First-principles data

## N dangling bond (backed by two Si) near the interface of Si$_{3}$N$_{4}$ on the polar faces of Al$_{0.25}$Ga$_{0.75}$N, 5.4 Å inside a-Si$_{3}$N$_{4}$, from interface 1, the metal face (0001) of Al$_{0.25}$Ga$_{0.75}$N against Si$_{3}$N$_{4}$
TASK results
remark: one site in one model; shallow levels aren't counted
stable charge with the Fermi level at the VBM of Al0.25Ga0.75N: 1 e
stable charge with the Fermi level at the CBM of Al0.25Ga0.75N: -1 e

## N_3≡Ge configuration, Ge substituting for the dangling-bond Ga, near the interface of SiO$_{2}$ on the polar Al$_{0.25}$Ga$_{0.75}$N faces, in the Al$_{0.25}$Ga$_{0.75}$N layer, 0.5 Å from its metal-polar (0001) boundary with SiO$_{2}$ (interface 1)
TASK results
remark: one site in one model; shallow levels aren't counted; the defect moves or rebonds away from this site; includes a wider rearrangement of the stack; the carrier is trapped on other atoms nearby
stable charge with the Fermi level at the VBM of Al0.25Ga0.75N: 2 e
stable charge with the Fermi level at the CBM of Al0.25Ga0.75N: -1 e